First-principles data

GeBi2Te4 (R-3m, #166), Ti atom occupying a Bi lattice site (TiBi), 1/8 substitution / revPBE0 / calculated ε(lowest unoccupied) − ε(highest occupied): 1.459 eV / M_tot per cell: 1 μ_B / maximum atom-resolved spin moment: 1.000 μ_B
ordered Cd0.5Zn0.5Se0.875Te0.125 (Pm, #6), In atom occupying a Zn lattice site (InZn) (site 4 of 4), 1/8 substitution / DFT (PBEsol) / calculated ε(lowest unoccupied) − ε(highest occupied): 0.000 eV
Sr3IrO6 (R-3, #148), Cl atom occupying an O lattice site (ClO) (site 1 of 2), 1/24 substitution / vdW-DF (remark: not the ground state) / calculated ε(lowest unoccupied) − ε(highest occupied): 0.036 eV
2H-WTe2 (P63/mmc), neutral W vacancy, 24-atom cell / r²SCAN+rVV10 / calculated ε(lowest unoccupied) − ε(highest occupied): 0.000 eV
Ag2SiS3 (Cc, #9), Pt atom occupying an Ag lattice site (PtAg) (site 1 of 2), 1/12 substitution / hybrid DFT (HSE06) / calculated ε(lowest unoccupied) − ε(highest occupied): 1.288 eV / M_tot per cell: 1 μ_B / maximum atom-resolved spin moment: 0.461 μ_B
HgGeSb2 (I-42d), B substituting for Ge, 12.5% B / optB88-vdW / calculated ε(lowest unoccupied) − ε(highest occupied): 0.000 eV
In7NP6 (Cm, #8), Se atom occupying a P lattice site (SeP) (site 3 of 3), 1/12 substitution / AM05 / calculated ε(lowest unoccupied) − ε(highest occupied): 0.000 eV
BaOsF6 (R-3m, #166), Pb atom occupying a Ba lattice site (PbBa), 1/4 substitution / hybrid DFT (HSE06) / calculated ε(lowest unoccupied) − ε(highest occupied): 2.168 eV / M_tot per cell: 8 μ_B / maximum atom-resolved spin moment: 1.253 μ_B
BaCuSb (P6_3/mmc, #194), Sn atom occupying a Sb lattice site (SnSb), 1/8 substitution / hybrid DFT (HSE06) / calculated ε(lowest unoccupied) − ε(highest occupied): 0.000 eV
In7N2PAs4 (Imm2, #44), Sn atom occupying an In lattice site (SnIn) (site 1 of 7), dopant: Sn, 14.3% / hybrid DFT (HSE06) / calculated ε(lowest unoccupied) − ε(highest occupied): 0.000 eV
Ra2LuSbO6 (Fm-3m), neutral O interstitial, 30-atom cell / r²SCANh / calculated ε(lowest unoccupied) − ε(highest occupied): 2.337 eV / M_tot per cell: 2 μ_B / maximum atom-resolved spin moment: 1.286 μ_B
ordered In0.5Ga0.5Se (P3m1, #156), neutral Ga vacancy (VGa) (site 2 of 2), 32 atoms/cell / DFT-LDA / calculated ε(lowest unoccupied) − ε(highest occupied): 0.000 eV
In5GaAs5Sb (Cm, #8), Te atom occupying an As lattice site (TeAs) (site 1 of 5), 1/15 substitution / DFT (PBEsol) / calculated ε(lowest unoccupied) − ε(highest occupied): 0.000 eV
In2Ga3AsSb4 (Cm), neutral Sb-on-Ga antisite (site 2 of 3), 30-atom cell / HSEsol / calculated ε(lowest unoccupied) − ε(highest occupied): 0.000 eV
CaPtAs (Pmc2_1, #26) / hybrid DFT (HSE06) / calculated ε(lowest unoccupied) − ε(highest occupied): 0.167 eV
calcium metavanadate (C2/m, #12), In atom occupying a vanadium lattice site (In_V), 1/6 substitution / LC-ωPBE / calculated ε(lowest unoccupied) − ε(highest occupied): 7.898 eV / M_tot per cell: 2 μ_B / maximum atom-resolved spin moment: 0.869 μ_B